Simulation summary

MS0 run on Ba2LiNaNb4O12 (space group I4/mmm, #139) finished: volume = 13.0 Å3/atom
HISS run on CuNb3Ru4 (space group I4/mmm, #139), (100) face, d_slab = 6.6 Å finished: work function Φ = 4.75 eV